Calculated properties

Task: estimate the LDA result for a one-layer AgBiP2S6 sheet adopting the CuInP2S6 structure (paraelectric phase, on the ferroelectric lattice) (remark: not checked against measurements).
Answer: energy relative to the polar form 27.77 meV per 10-atom cell

Task: estimate the PBEsol result for a one-layer CuLaP2Se6 sheet adopting the CuInP2S6 structure (paraelectric phase, on the ferroelectric lattice) (remark: not checked against measurements).
Answer: energy relative to the polar form 128.44 meV per 10-atom cell